{"compound": "IrPTe", "space_group": "P21/c", "system": "(001) surface, 12.1 Å film", "method": "DFT (r2SCAN)", "EA [eV]": 4.61}
{"compound": "ordered Hg0.5Mg0.5Te", "space_group": "R3m", "system": "(11-20) facet, thickness t = 9.2 Å", "method": "HSE06@PBE", "EA [eV]": 3.81}
{"compound": "Cs5CuSb2", "space_group": "R-3m", "system": "(11-20) surface, 6.3 Å film", "method": "HSE03", "EA [eV]": 1.15}
{"compound": "Pt3NiO8", "system": "neutral vacancy on the O sublattice (V_O) (next to 1 Ni and 2 Pt) in a sheet, 36-atom supercell", "method": "HISS", "EA [eV]": 7.16}
{"compound": "ordered Ga0.5Al0.5N", "space_group": "Cm", "system": "(010) facet, thickness t = 7.9 Å", "method": "rev-vdW-DF2", "EA [eV]": 3.69}
{"compound": "Nb3TeCl7", "system": "neutral Cl vacancy (site 3 of 3) in a sheet, 33-atom cell", "method": "hybrid DFT (HSE06)", "remark": "doubtful", "EA [eV]": 4.50}
{"compound": "ordered In0.25Al0.75As0.75Sb0.25", "space_group": "P3m1", "system": "(11-20) facet, thickness t = 4.2 Å", "method": "GAM", "EA [eV]": 3.43}
{"compound": "Po2Bi2S", "space_group": "R-3m", "system": "sheet, 2 layers", "method": "DFT-LDA", "EA [eV]": 4.61}
{"compound": "Rb2TiCl4Br2", "space_group": "I4/mmm", "system": "(100) surface, 10.7 Å film", "method": "DFT (r2SCAN)", "EA [eV]": 4.89}
{"compound": "Pb4CdTe5", "space_group": "C2/m", "system": "(100) facet, thickness t = 7.7 Å", "method": "DFT (r2SCAN)", "EA [eV]": 4.03}
{"compound": "CaMg2AsSb", "space_group": "P3m1", "system": "(11-20) facet, thickness t = 13.5 Å", "method": "DFT-LDA", "EA [eV]": 3.52}
{"compound": "ordered In0.5Ga0.5As", "system": "slab cut parallel to the (110) plane, thickness ~8 Å, P replacing the outermost As atoms", "method": "DFT (r2SCAN)", "EA [eV]": 3.95}
{"compound": "Rb2PdF6", "space_group": "Fm-3m", "system": "(111) surface, 14.8 Å film", "method": "BEEF-vdW", "EA [eV]": 4.81}
{"compound": "CsO", "space_group": "Cmce", "system": "(110) surface, 8.0 Å film", "method": "MS1", "EA [eV]": 0.64}
{"compound": "Na2ThAs2", "space_group": "P-3m1", "system": "(10-11) surface, 6.9 Å film", "method": "HISS", "EA [eV]": 2.54}
{"compound": "YbF3", "system": "(010) film, about 10 Å thick, with H for the outermost F", "method": "DFT (r2SCAN)", "remark": "4f levels left out", "EA [eV]": 3.63}
{"compound": "InGa2AlO6", "space_group": "R-3", "system": "(11-20) surface, 5.2 Å film", "method": "r2SCAN+D4", "EA [eV]": 4.73}
{"compound": "InSnBr3", "space_group": "R-3", "system": "(11-20) facet, thickness t = 7.8 Å", "method": "DFT (PBEsol)", "EA [eV]": 3.58}
{"compound": "Ba2CdB2O6", "space_group": "C2/m", "system": "(100) facet, thickness t = 8.5 Å", "method": "vdW-DF-cx", "EA [eV]": 1.87}
{"compound": "Ta2AlO6", "space_group": "P42/mnm", "system": "(100) facet, thickness t = 9.3 Å", "method": "DFT (PBEsol)", "EA [eV]": 4.19}
{"compound": "LiBaGaP2", "space_group": "C2/m", "system": "(001) facet, thickness t = 8.3 Å", "method": "vdW-DF-C09", "EA [eV]": 1.90}
{"compound": "Al3PAs2", "space_group": "Imm2", "system": "(010) surface, 17.9 Å film", "method": "WC", "EA [eV]": 4.39}
{"compound": "Hf3SSe2Te3", "system": "sheet", "method": "DFT (r2SCAN)", "EA [eV]": 4.65}
{"compound": "HgGeS", "system": "slab cut parallel to the (11-20) plane, thickness ~9 Å, Sn replacing the outermost Ge atoms", "method": "DFT (r2SCAN)", "EA [eV]": 3.94}
{"compound": "Ba2V2O7", "space_group": "C2/m", "system": "(110) facet, thickness t = 6.2 Å", "method": "DFT (PBEsol)", "EA [eV]": 2.27}
{"compound": "RbLiPdF6", "space_group": "P312", "system": "(11-20) facet, thickness t = 7.9 Å", "method": "BEEF-vdW", "EA [eV]": 7.45}
{"compound": "AgBi2O3F", "space_group": "P21/m", "system": "(010) facet, thickness t = 5.3 Å", "method": "r2SCAN+D4", "EA [eV]": 3.10}
{"compound": "KTiPSe5", "space_group": "C2/m", "system": "(110) facet, thickness t = 13.5 Å", "method": "hybrid DFT (HSE06)", "EA [eV]": 4.32}
{"compound": "Cu2SnS3", "space_group": "Imm2", "system": "(010) facet, thickness t = 17.1 Å", "method": "HSEsol", "remark": "doubtful: this k-mesh is coarse for a metal", "EA [eV]": 4.75}
{"compound": "Mg3Bi2", "system": "slab cut parallel to the (0001) plane, ≈14-Å-thick layer", "method": "BEEF-vdW", "EA [eV]": 4.76}
{"compound": "ordered Ge0.25Si0.75", "space_group": "Pmmn", "system": "(100) facet, 11.7 Å film with H-terminated surfaces", "method": "HISS", "EA [eV]": 3.29}
{"compound": "Na3LiWO5", "space_group": "P-1", "system": "(100) facet, thickness t = 10.4 Å", "method": "hybrid DFT (HSE06)", "EA [eV]": 0.69}